NiNaBaF$_6$ (No. 5) | HSE | largest spin moment on one atom: 0.857 μB
RuKO$_3$ (No. 14) | r²SCAN | largest spin moment on one atom: 0.493 μB
Ti$_2$CrTe$_4$ (No. 12), 120-degree spiral spin configuration | GGA-PBEsol | largest spin moment on one atom: 2.830 μB | energy relative to the parallel start: 39.05 meV per Cr atom | density of states within about 0.4 eV of the Fermi level: 0.758 states/eV per atom
RbCuInF6 (P-31m) | HSE (remark: doubtful: the run may have ended in a false, metastable or unconverged electronic or spin state) | largest spin moment on one atom: 0.882 μB